C1 Lu2 Pb1 [P63/mmc] | r²SCAN+rVV10 | spin polarization P of the electric current (P < 0 for minority spin) 0.0 % | v_F (rms) 6.18 10⁵ m/s | minimum plasma energy ħω_p over all directions 1.24 eV | resistivity × mean free path (ρλ) 20.1 10⁻¹⁶ Ω m² | (ρλ)_min (best transport axis) 14.0 10⁻¹⁶ Ω m² | ρλ along the worst axis 174.4 10⁻¹⁶ Ω m²
Al1 Li2 [Cmcm] | r²SCAN+rVV10 | spin polarization P of the electric current (P < 0 for minority spin) 0.0 % | v_F (rms) 8.75 10⁵ m/s | minimum plasma energy ħω_p over all directions 4.62 eV | resistivity × mean free path (ρλ) 15.9 10⁻¹⁶ Ω m² | (ρλ)_min (best transport axis) 12.6 10⁻¹⁶ Ω m² | ρλ along the worst axis 20.6 10⁻¹⁶ Ω m²